When a Ga atom occupying a Ta lattice site (GaTa) in perovskite potassium tantalum oxide (substituted fraction x = 1/8) is calculated with GAM, the cell spin magnetic moment is 2 μ_B and the largest local spin magnetic moment μ<sub>spin</sub> is 0.152 μ_B.

When a Cl atom occupying an O lattice site (ClO) (1-fold site) in a sheet of copper sulphate (substituted fraction x = 1/16) is calculated with r2SCAN+D3(BJ)-ATM (remark: not the ground state), the cell spin magnetic moment is 3 μ_B and the largest local spin magnetic moment μ<sub>spin</sub> is 0.604 μ_B.

When a Pb atom occupying a Sb lattice site (PbSb) in InSbO<sub>3</sub> [#160] (substituted fraction x = 1/7) is calculated with MS0, the cell spin magnetic moment is 1 μ_B and the largest local spin magnetic moment μ<sub>spin</sub> is 0.246 μ_B.

We ran r²SCAN on a zinc dopant on a boron site in LiBaBO3 [#14] (with 12.5% zinc) and found that its cell spin magnetic moment is 1 μ_B and its largest local spin magnetic moment μ<sub>spin</sub> is 0.313 μ_B.

When a Fe atom occupying an In lattice site (FeIn) in IGZO [#160] (substituted fraction x = 1/4) is calculated with r²SCAN, the cell spin magnetic moment is 5 μ_B and the largest local spin magnetic moment μ<sub>spin</sub> is 4.114 μ_B.

We ran LDA on the neutral N vacancy (VN) in calcium nitride chloride [#194] (32-atom simulation cell) (remark: doubtful) and found that its cell spin magnetic moment is 0.000 μ_B and its largest local spin magnetic moment μ<sub>spin</sub> is 0.000 μ_B.

We ran LDA on a neutral Y vacancy in a sheet of YHSe2 (32-atom cell) and found that its cell spin magnetic moment is 1 μ_B and its largest local spin magnetic moment μ<sub>spin</sub> is 0.134 μ_B.

We ran r²SCAN on Mn substituting for Nb (3-fold site) in Ba5Nb4O15 [P-3m1] (1 in 4) and found that its cell spin magnetic moment is 2 μ_B and its largest local spin magnetic moment μ<sub>spin</sub> is 1.816 μ_B.

When a neutral Ir-on-Te antisite defect (IrTe) in IrAsTe [#198] (48-atom simulation cell) is calculated with LDA, the cell spin magnetic moment is 0.992 μ_B and the largest local spin magnetic moment μ<sub>spin</sub> is 0.388 μ_B.

When a N atom occupying an O lattice site (NO) in lutetium(III) oxide [#167] (substituted fraction x = 1/18) is calculated with GGA-PBEsol, the cell spin magnetic moment is 1 μ_B and the largest local spin magnetic moment μ<sub>spin</sub> is 0.619 μ_B.

We ran AM05 on a P atom occupying a Si lattice site (PSi) (site 1 of 5) in Ti<sub>3</sub>Si<sub>5</sub>C<sub>8</sub> [#156] (20% P doping) (remark: doubtful) and found that its cell spin magnetic moment is 0.161 μ_B and its largest local spin magnetic moment μ<sub>spin</sub> is 0.062 μ_B.

When a K atom occupying a La lattice site (KLa) in lanthanum stannate [#227] (substituted fraction x = 1/8) is calculated with r²SCAN, the cell spin magnetic moment is 1.997 μ_B and the largest local spin magnetic moment μ<sub>spin</sub> is 0.240 μ_B.

When a Cu atom occupying a Sn lattice site (CuSn) in LiNbO3-type zinc metastannate [#161] (substituted fraction x = 1/8) is calculated with LDA+U (remark: doubtful: the moment doesn't fit the electron count, so bands are partly filled on this k-mesh), the cell spin magnetic moment is 1.157 μ_B and the largest local spin magnetic moment μ<sub>spin</sub> is 0.762 μ_B.

When a neutral Zn-on-Mn antisite in MnZnF4 [Pnc2] (24-atom cell) is calculated with r2SCAN+rVV10 (remark: not the ground state), the cell spin magnetic moment is 15 μ_B and the largest local spin magnetic moment μ<sub>spin</sub> is 4.418 μ_B.

We ran GGA-PBEsol on the neutral O vacancy (Vac<sub>O</sub>) (site 1 of 4) in VP<sub>2</sub>O<sub>7</sub> [#1] (40-atom simulation cell) (remark: doubtful: it relaxed to a cell whose proportions differ from the given one's by over 8%) and found that its cell spin magnetic moment is 6 μ_B and its largest local spin magnetic moment μ<sub>spin</sub> is 1.470 μ_B.

When a neutral Be-on-As antisite defect (BeAs) in BeK<sub>4</sub>As<sub>2</sub> [#166] (49-atom simulation cell) is calculated with GGA-PBEsol, the cell spin magnetic moment is 3 μ_B and the largest local spin magnetic moment μ<sub>spin</sub> is 0.365 μ_B.

When a Ge atom occupying a Sb lattice site (GeSb) in double perovskite ScBa<sub>2</sub>SbO<sub>6</sub> (substituted fraction x = 1/4) is calculated with GGA-PBEsol (remark: doubtful), the cell spin magnetic moment is 0.300 μ_B and the largest local spin magnetic moment μ<sub>spin</sub> is 0.022 μ_B.

When Lu substituting for Gd in GdTaO4 [P2/c] (1 in 4) is calculated with GGA-PBEsol, the cell spin magnetic moment is 21 μ_B and the largest local spin magnetic moment μ<sub>spin</sub> is 6.799 μ_B.

When a Co atom occupying a Pt lattice site (CoPt) (site 2 of 2) in Pt<sub>3</sub>Fe [#123] (substituted fraction x = 1/24) is calculated with HSE06 (remark: doubtful), the cell spin magnetic moment is 3.155 μ_B.

We ran SCAN+rVV10 on a Sc atom occupying a Ti lattice site (ScTi) in AlAuTi [#216] (substituted fraction x = 1/8) and found that its cell spin magnetic moment is 1 μ_B and its largest local spin magnetic moment μ<sub>spin</sub> is 0.117 μ_B.

We ran vdW-DF2 on a neutral Zn-on-Sn antisite defect (ZnSn) (site 2 of 2) in ordered Cd<sub>1.5</sub>Zn<sub>0.5</sub>SnO<sub>4</sub> [#6] (28-atom simulation cell) and found that its cell spin magnetic moment is 1.999 μ_B and its largest local spin magnetic moment μ<sub>spin</sub> is 0.247 μ_B.

We ran GGA-PBEsol on a neutral Cl vacancy (2-fold site) in KGeCl3 [P-1] (30-atom cell) and found that its cell spin magnetic moment is 1 μ_B and its largest local spin magnetic moment μ<sub>spin</sub> is 0.292 μ_B.

We ran HSE06 on an Ag atom occupying a Cu lattice site (AgCu) in quadruple perovskite Cu<sub>3</sub>Fe<sub>4</sub>SrO<sub>12</sub> [#204] (substituted fraction x = 1/6) (remark: doubtful) and found that its cell spin magnetic moment is 27.99 μ_B and its largest local spin magnetic moment μ<sub>spin</sub> is 3.768 μ_B.

When an I atom occupying a S lattice site (IS) (site 7 of 8) in Sn<sub>3</sub>TiS<sub>8</sub> [#156] (substituted fraction x = 1/24) is calculated with TASK (remark: doubtful), the cell spin magnetic moment is 0.083 μ_B and the largest local spin magnetic moment μ<sub>spin</sub> is 0.102 μ_B.